Simulation summary

According to r2SCAN on HSE06 geometries, Ga on As's site next to Si on As's site in zinc-blende GaAs (F-43m) (charge +1, spin 1, about Cs symmetry, nucleus: As with 4 Ga at 2.43 to 2.47 Å, 4.11 Å from the atom with the most spin, mean of 2 alike) (remark: the ground state is unsure) has an arsenic-75 quadrupolar coupling constant CQ of 17.8 MHz and a N↑ − N↓ in the atom's Voronoi cell of 0.050 electrons.